First-principles data

With r2SCAN on r2SCAN+rVV10 geometries, we obtain for Ta impurity replacing Hf at the 180° DW on (010) in the polar o-phase (Pca2_1) of Hf₀.₅Zr₀.₅O₂ (Pbca-like wall with tetragonal mode reversed and polar layers in registry, layered cation order along c, q = +1, defect at (0, 0, 0) in the nonpolar parent cell, one defect per 53 Å² of wall) (remark: not checked against measurements; uncorrected for its images' field, which can attract the wall) a binding energy to the wall (positive if they attract) of -0.005 eV and a size of its energy difference between the two domains of 0.001 eV. With DFT (r2SCAN), we obtain for SiGe (F-43m) with Ga on 3.7% of the Si sites (8.7×10²⁰ cm⁻³) (ordered alloy, periodic array of neutral dopants, at the undoped r2SCAN lattice, no spin-orbit coupling) (remark: not checked against measurements) a Fermi level below the valence band edge (undoped host with as many holes in rigid bands) of 0.328 eV and a density of states at the Fermi level (undoped host with as many holes in rigid bands) of 4.3e+21 per eV per cm³. Calculations on gaseous HO2 (name: hydroperoxyl radical) with binary-encounter-Bethe (BEB) theory on Hartree-Fock orbitals with an ωB97M-V threshold (remark: not checked against measurements) yield a total electron-impact ionization cross section at 12 eV of 0.0125 Å², a total electron-impact ionization cross section at 15 eV of 0.126 Å², a total electron-impact ionization cross section at 20 eV of 0.531 Å², a total electron-impact ionization cross section at 30 eV of 1.47 Å², a total electron-impact ionization cross section at 50 eV of 2.53 Å² and a total electron-impact ionization cross section at 70 eV of 2.96 Å². With PBEsol ΔSCF on r2SCAN+rVV10 geometries, we obtain for a C atom (in C2H5; bonded to 3 H and C) of reacted EtI (split into C2H5 (on Ru) and I (on Ru)) on clean Ru(0001) surface (adsorbed at an areal density of 0.99/nm²) (remark: not checked against measurements; other products may be lower) a core-level C 1s binding-energy shift (relative to C bonded to 3 H and C in gaseous EtI, after adding the adsorbate-free surface's work function) of -1.58 eV. With B2GP-PLYP-D3(BJ)//ωB97X-D3(BJ), we obtain for the gas-phase dissociative electron attachment e⁻ + WOCl4(NCMe) → WCl4(NCMe)⁻ + O (NCMe: acetonitrile) (remark: not checked against measurements) a thermochemical threshold energy at 0 K of 4.36 eV. Calculations on an ordered monolayer of the carboxylic acid C13H26O2 (R-COOH → RCOO* + ½ H2, R = dodecyl) on bare W(110) surface (packing density 3.54 molecules/nm², 1 per supercell) with optB88-vdW on rev-vdW-DF2 geometries (remark: not checked against measurements; a carboxylate has bent over, and binds through its carbon too; a packing with broken molecules is lower, so the layer may not last) yield a reaction energy per molecule (from the uncoated surface and the gas, negative if favourable) of -3.63 eV. With ωB97X-D3(BJ), we obtain for the gas-phase reaction of AlCl₃ with (CH₃)₃CNH₂ to form Al((CH₃)₃CNH)Cl₂ by proton transfer and HCl elimination a reaction entropy at 298 K and 1 bar of -20.5 J/(mol K) and a zero-point contribution to the reaction enthalpy of -11.6 kJ/mol. With r2SCAN+rVV10//rev-vdW-DF2, we obtain for HCl adspecies on the Si termination of CoSi₂(111) (remark: the same calculation in rev-vdW-DF2 missed its lab check) an adsorption energy (negative if bound) of -0.22 eV. Calculations on an additional Cl atom in a-TaN (in one cell, at the most stable site, with nearby atoms Ta 2.37, Ta 2.46, Ta 2.55, N 2.64, N 2.68 Å away, without zero-point energy) with DFT (r2SCAN) (remark: not checked against measurements; the glass itself settled at a site, which makes this unsure; a most stable site has a host atom moved to another place, and a lower one may have been missed; a learned potential made the glass) yield a solution energy at the most stable site (per atom, from Cl2 gas) of -0.38 eV. With DFT-PBEsol, we obtain for polar Pca2₁ Hf₀.₅Zr₀.₅O₂ containing Sc on 6.25% of cation sites together with compensating O-site vacancies on 1.56% of O sites ((111) film, +3% biaxial strain, Hf₁₅Zr₁₅Sc₂O₆₃ SQS cell, single domain, axis 1 = long axis, axis 3 ∥ P (fluorite reference)) (remark: not checked against measurements) an elastic constant C44 of 65 GPa, an elastic constant C55 of 29 GPa and an elastic constant C66 of 75 GPa. Calculations on the second intermediate in the aqueous cleavage of the B-O bond of B(OH)2-OSi(OH)3 (a cluster model of borosilicate glass) by HF with H3PO4 (3 further explicit waters, etchant at 1 mol/L, its parts already together, associative path; at this point: adduct) with B3LYP-D4/C-PCM yield a B-O distance (bond to the leaving group) of 1.590 Å, a B-F distance (new bond) of 1.408 Å and an angle between the new bond and the bond to the leaving group of 104 degrees. With r2SCAN with HSE06 band edges, we obtain for the Co(Al) defect in monoclinic YAl₃N₄ (space group Cm, monoclinic) (ordered alloy, lattice site 2a, coordination shell N ×4 at avg. 1.96 Å, best-case growth for forming this defect, Δμ(Co) = 0 eV, Δμ(Al) = -2.23 eV w.r.t. the pure elements) (remark: the host itself is unstable; the chemical potentials are unsure; not checked against measurements) a formation energy with Fermi level at valence band top (charge +2) of 0.23 eV, a formation energy with Fermi level at valence band top (charge +1) of 0.82 eV, a formation energy with Fermi level at valence band top (charge 0) of 1.73 eV, a formation energy with Fermi level at valence band top (charge -1) of 3.52 eV, a formation energy with Fermi level at valence band top (charge -2) of 7.08 eV and a formation energy with Fermi level in mid gap of 1.66 eV. With binary-encounter-Bethe (BEB) theory on Hartree-Fock orbitals with an ωB97M-V threshold, we obtain for gaseous La(OMe) (name: methoxolanthanum) (remark: not checked against measurements; its ionization threshold is unsure; Hartree-Fock's electronic state may differ from DFT's) a total electron-impact ionization cross section at 8 eV of 3.55 Å², a total electron-impact ionization cross section at 10 eV of 5.35 Å², a total electron-impact ionization cross section at 12 eV of 6.53 Å², a total electron-impact ionization cross section at 15 eV of 7.96 Å², a total electron-impact ionization cross section at 20 eV of 9.61 Å² and a total electron-impact ionization cross section at 30 eV of 11.3 Å². With transition-state theory on rev-vdW-DF2//r2SCAN+rVV10, we obtain for MoCl5 adsorbed on a full inhibitor layer of benzoic acid (bound by PhCOOH + NH2* → C7H5O2* + NH3; 4.3 per nm²) on amorphous Si3N4 with 4.3 NH2 and 4.3 NH per nm² (1.16 nm² cell) (remark: not checked against measurements; one patch of a glass that a learned potential made; the slab has a lower form; with estimated vibrations) a log10 of the rate constant of molecular desorption in s⁻¹ (250 °C) of 12.2. With LAK, we obtain for hexagonal LaRhSn (space group P6̄2m, hexagonal) (r2SCAN-relaxed structure) a mean Fermi velocity of 3.17 ×10⁵ m/s. With a collision-limit estimate on r2SCAN-D4//PBE0-D3(BJ), we obtain for the gas-phase reaction InMe2Cl → InMe2 + Cl (remark: not checked against measurements) a log10 of an upper bound on the high-pressure rate constant in s⁻¹ (200 °C) of -29.3, a log10 of an upper bound on the high-pressure rate constant in s⁻¹ (300 °C) of -21.2 and a log10 of an upper bound on the high-pressure rate constant in s⁻¹ (400 °C) of -15.5. Calculations on the gas-phase dissociation In(NEtMe)3⁻ → In(NEtMe)2⁻ + NEtMe with ωB97M-V//ωB97X-D3(BJ) (remark: not checked against measurements) yield a dissociation energy at 0 K of 1.21 eV. Calculations on gaseous TaOBr2⁺ (singlet, cation of: dibromooxotantalum) with ωB97X-D3(BJ) yield a Hirshfeld charge on the Ta atom of 1.05 e, a Hirshfeld charge on the O atom of -0.25 e and a Hirshfeld charge on each Br atom of 0.10 e. Calculations on the CHF₃/amorphous InGaZnO₄ adsorption system with a bare substrate (molecularly adsorbed at 0.86 per nm²) with HSE06-D3//r2SCAN+rVV10 (remark: not checked against measurements; one small patch, and a learned potential made the glass) yield an adsorption energy (negative if bound) of -0.62 eV. With HSE06 on r2SCAN geometries, we obtain for bulk SiGe (F-43m) in which B substitutes for 6.25% of the Si (N_B = 1.5×10²¹ cm⁻³) (ordered alloy, neutral dopants in a periodic supercell, undoped r2SCAN lattice parameters, without SOC) (remark: not checked against measurements) a number of free holes per dopant of 1 and a theoretical band gap of the undoped host of 1.091 eV. Calculations on an isolated pair of neutral Lu and Tl atoms (lowest electronic state found, relative to the separate atoms) with scalar-relativistic PBE0 (remark: not checked against measurements) yield an interaction energy (0.45 Å apart) of 7617.4 eV, an interaction energy (0.5 Å apart) of 5354.0 eV, an interaction energy (0.6 Å apart) of 2722.8 eV, an interaction energy (0.7 Å apart) of 1499.6 eV, an interaction energy (0.8 Å apart) of 864.4 eV and an interaction energy (0.9 Å apart) of 516.1 eV. With DFT (r2SCAN), we obtain for Cu substituting for Al at the coincidence interface of Al3Sc(111) with O-terminated α-quartz SiO2(0001) (one solute atom per 0.87 nm², matched at 3:4 surface cells, rotated by 30°, SiO2 strained by 1.7% and 1.7%) (remark: not checked against measurements; an idealized interface, with no sites tried inside the SiO2; the partner has distorted; a lower structure may exist; the conductor would break within itself first; the fracture surfaces are metastable; the bare oxygen-rich face may have a lower form) a free-surface segregation energy from a substitutional site in bulk Al3Sc (negative if bound) (solute on the Al3Sc fracture surface) of 0.07 eV. With rev-vdW-DF2, we obtain for the reaction Mo((CH3)3CN)2(N(CH3)2)2(g) + 8/3 O3(g) → Mo(s) + 2 CH3C(CH2)CH3(g) + 4 CO2(g) + 7 H2(g) + 2 N2(g) (remark: this method missed its lab check, putting depositions too far uphill) an electronic reaction energy of -15.53 eV, a reaction free energy with each gas at 1 bar (200 °C) of -24.21 eV, a reaction free energy with each gas at 1 bar (300 °C) of -25.70 eV and a reaction free energy with each gas at 1 bar (400 °C) of -27.20 eV. Calculations on the band of the bend of OH bonded to Si (mixed with the Si-O stretch of OH bonded to Si; the lower in wavenumber of 2 such; 2 modes per cell) at the reacting site before the step O-H* + O-HfCl3* → (O)2HfCl2* + HCl (earlier: HfCl4 binds at O-H and loses Cl as HCl) on a-SiO₂ surface at a coverage of 4.1 OH/nm² (simulation cell of 1.5 nm²) with r2SCAN+rVV10 (remark: one small patch, and a learned potential made the glass) yield a share of the named motion in the band of 63 %.